crystal  symmetry  case  method  remark  result
rhombohedral Co2 Cu3 Ni2  No. 166  -  DFT-PBEsol  -  electronic density of states near the Fermi level (within about 0.4 eV) 0.914 states/eV per atom; spin polarisation in the vicinity of the Fermi level -59.14 %; largest on-site spin moment 1.617 μ_B
monoclinic Ca2 Mg1 O6 Ru1  No. 12  neutral vacancy on the ruthenium sublattice (V_Ru), periodic cell with 40 atoms  DFT-PBEsol  -  electronic density of states near the Fermi level (within about 0.4 eV) 0.429 states/eV per atom; spin polarisation in the vicinity of the Fermi level -12.64 %; net magnetic moment of the simulation cell (spin only) 0.247 μ_B; largest on-site spin moment 0.128 μ_B
tetragonal B2 Ir2 Sn1  No. 139  -  optPBE-vdW  -  electronic density of states near the Fermi level (within about 0.4 eV) 0.334 states/eV per atom
Ta2W3MoN6  P3m1  -  HISS  -  electronic density of states near the Fermi level (within about 0.4 eV) 0.463 states/eV per atom
Y2CrFe  R3m  Ni substituting for Cr, 1 in 7  r2SCAN+rVV10  -  electronic density of states near the Fermi level (within about 0.4 eV) 1.022 states/eV per atom
trigonal Mo1 N1  No. 156  bismuth substitutional on molybdenum (Bi_Mo), 1-in-18 replacement  DFT-HSE06  -  electronic density of states near the Fermi level (within about 0.4 eV) 0.407 states/eV per atom
Ti6RuAlC4  P-6m2  Sn substituting for Al, 1 in 4  DFT-HSE06  -  electronic density of states near the Fermi level (within about 0.4 eV) 0.286 states/eV per atom
tetragonal Ni1 Pd12 Sn3  No. 123  -  DFT-PBEsol  -  electronic density of states near the Fermi level (within about 0.4 eV) 0.853 states/eV per atom
tetragonal Ag1 Cl3 Cs1  No. 139  rubidium substitutional on cesium (Rb_Cs), 1-in-6 replacement  DFT-HSE06  -  electronic density of states near the Fermi level (within about 0.4 eV) 0.060 states/eV per atom
trigonal C3 Mo1 Si1 Ta1  No. 156  nitrogen substitutional on carbon (N_C) (next to 3 Mo and 1 Ta), 1-in-12 replacement  DFT-PBEsol  doubtful: the average over energy may be far from the value at the Fermi level itself, and can even change the other way  electronic density of states near the Fermi level (within about 0.4 eV) 0.422 states/eV per atom
Hf2NbTe6  -  neutral Te vacancy (next to 1 Hf and 2 Nb) in a sheet, 27-atom cell  r2SCAN+D3(BJ)-ATM  -  electronic density of states near the Fermi level (within about 0.4 eV) 0.375 states/eV per atom
orthorhombic Ag2 Al1 Ba4 Zn1  No. 25  -  DFT-PBEsol  -  electronic density of states near the Fermi level (within about 0.4 eV) 0.914 states/eV per atom
Mo5RuAl2  P-4m2  -  HISS  -  electronic density of states near the Fermi level (within about 0.4 eV) 0.410 states/eV per atom
rhombohedral Ag6 O8 Te1  No. 148  -  SOGGA  -  electronic density of states near the Fermi level (within about 0.4 eV) 0.363 states/eV per atom
W  Pm-3n  Hf substituting for W (12-fold site), 1 in 32  DFT-HSE06  -  electronic density of states near the Fermi level (within about 0.4 eV) 0.361 states/eV per atom
Y6PSe3S2  C2/m  -  r2SCAN+rVV10  -  electronic density of states near the Fermi level (within about 0.4 eV) 0.358 states/eV per atom
B2 TiRu  No. 221  lead substitutional on ruthenium (Pb_Ru), 12.5% Pb substitution  DFT-HSE06  -  electronic density of states near the Fermi level (within about 0.4 eV) 0.455 states/eV per atom
monoclinic Au1 O1  No. 15  neutral vacancy on the oxygen sublattice (V_O), periodic cell with 32 atoms  DFT-HSE06  doubtful: the average over energy may be far from the value at the Fermi level itself, and can even change the other way  electronic density of states near the Fermi level (within about 0.4 eV) 0.086 states/eV per atom
L12 TaCo3  No. 221  sodium substitutional on tantalum (Na_Ta), 1-in-8 replacement  DFT-HSE06  -  electronic density of states near the Fermi level (within about 0.4 eV) 0.306 states/eV per atom
tetragonal C2 Ge7 Sn1  No. 119  neutral vacancy on the germanium sublattice (V_Ge) (site 2 of 4), periodic cell with 50 atoms  DFT-r2SCAN  -  electronic density of states near the Fermi level (within about 0.4 eV) 0.228 states/eV per atom
hexagonal C1 Cr2 N3 W2  No. 187  molybdenum substitutional on tungsten (Mo_W), 12.5% Mo substitution  r2SCAN+rVV10  -  electronic density of states near the Fermi level (within about 0.4 eV) 0.546 states/eV per atom
CaZn4Si3  P4/mmm  neutral Ca interstitial, 32-atom cell  HSE03  -  electronic density of states near the Fermi level (within about 0.4 eV) 0.177 states/eV per atom
rhombohedral Al2 C5 Hf2 Si2  No. 160  neutral silicon-on-aluminum antisite (Si_Al) (3-fold site), periodic cell with 44 atoms  DFT-r2SCAN  -  electronic density of states near the Fermi level (within about 0.4 eV) 0.172 states/eV per atom
S8 Sn1 Ta1 W2  -  ultrathin sheet  DFT-HSE06  -  electronic density of states near the Fermi level (within about 0.4 eV) 0.215 states/eV per atom
orthorhombic Ag2 Al4 Ir1 Ni1  No. 42  -  vdW-DF2  -  electronic density of states near the Fermi level (within about 0.4 eV) 0.273 states/eV per atom
monoclinic Ga1 In2 Sb3  No. 12  tin substitutional on gallium (Sn_Ga), 1-in-4 replacement  DFT-r2SCAN  -  electronic density of states near the Fermi level (within about 0.4 eV) 0.355 states/eV per atom
orthorhombic Al1 Mo5 Pt1 Ru1  No. 25  nickel substitutional on platinum (Ni_Pt), 1-in-4 replacement  DFT-r2SCAN  -  electronic density of states near the Fermi level (within about 0.4 eV) 0.597 states/eV per atom
SrAg6Zn6  C2/m  neutral Zn-on-Ag antisite (site 2 of 3), 26-atom cell  HSEsol  -  electronic density of states near the Fermi level (within about 0.4 eV) 0.270 states/eV per atom
VNi2Si3  R3m  Ge substituting for Si (site 2 of 3), 1 in 12  r2SCAN+SOC  -  electronic density of states near the Fermi level (within about 0.4 eV) 0.496 states/eV per atom
tetragonal As1 Au5 Mg1  No. 123  silver substitutional on gold (Ag_Au) (10-fold site), 1-in-20 replacement  DFT-HSE06  -  electronic density of states near the Fermi level (within about 0.4 eV) 0.316 states/eV per atom
Cu2PtNiAl4  P4/mmm  -  DFT-HSE06  -  electronic density of states near the Fermi level (within about 0.4 eV) 0.185 states/eV per atom; enthalpy of mixing ΔH_mix from the P4/mmm end members Pt3NiAl4 and Cu3NiAl4 -37.03 meV atom⁻¹
hexagonal P1 Te1 Y2  No. 194  scandium substitutional on yttrium (Sc_Y), 1-in-16 replacement  DFT-r2SCAN  -  electronic density of states near the Fermi level (within about 0.4 eV) 0.377 states/eV per atom